Simulation summary

With HSE06@PBE, we obtain for the ordered In₀.₂₅Ga₀.₇₅P (112̄0) surface (space group P3m1) (4.0 Å thin film) a theoretical band gap of 2.68 eV.
With HSE, we obtain for a freestanding sheet of Sb₂Se₂Te (space group R3̄m) (1L nanosheet) a theoretical band gap of 1.21 eV.
Calculations on the D022 VNi₃ (100) surface (3.5 Å thin film) with r²SCAN yield a theoretical band gap of 0.00 eV.
Calculations on the ordered Ge₀.₅Si₀.₅O₂ (100) surface (space group P4̄2₁m) (8.7 Å thin film) with GGA-PBEsol yield a theoretical band gap of 2.61 eV.